1. Y3Co3Si7 (space group Amm2): r2SCAN meta-GGA density of electronic states at εF 0.43 per eV per atom
2. Y₂MgSn₂ (space group Immm): r2SCAN meta-GGA magnetization M 0.24 μB per atom
3. RbLi₂ScBr₆ (space group R3̄): r2SCAN+rVV10 shifted to the HSE06 gap optical absorption edge at 1 μm⁻¹ (direct transitions only) 4.75 eV, calculated energy difference ΔE (absorption onset minus band gap) 0.09 eV, optical absorption edge at 10 μm⁻¹ (direct transitions only) 4.85 eV, α at 589 nm (direct transitions only) 0.00 per μm, theoretical maximum power conversion efficiency of a 0.5 μm thick solar cell from direct absorption 0.0 %
4. silver antimony sulfide (space group P2₁/m), antimony-121 Mössbauer spectra: r2SCAN+rVV10 Sb isomer shift relative to InSb -5.40 mm/s, quadrupolar coupling constant at the Sb nucleus 9.49 mm/s, principal component of the electric field gradient at the antimony site -21.6 ×10²¹ V/m², EFG asymmetry parameter η at the Sb site 0.15